Computed values

Crystal & Space group & System & Method & Remark & Result & lab value \\
\hline
Fe$_2$SSe & P-6m2, hexagonal & at 4 GPa & DFT (LDA) & - & volume 12 Å3/atom & - \\
rock-salt GaN & Fm-3m & - & DFT (LDA) & - & direction-averaged optical dielectric constant 7.909; zero-frequency electronic refractive index (directional average) 2.812; birefringence n$_∥$ − n$_⊥$ relative to the optic axis 0.000 & GaN (P63mc): electronic permittivity 5.35; GaN (hexagonal, P63mc): refractive index 2.33 (at 1240 nm, at 1 eV) \\
PbSnCS & R3m, rhombohedral & - & RPBE & doubtful: so small a gap may close between the k-points & calculated energy gap 0.0 eV & - \\
CaSn$_3$Se$_2$S$_2$ & P4/mmm, tetragonal & -2% biaxial strain in the (001) plane & DFT-r2SCAN & - & volume 25 Å3/atom & - \\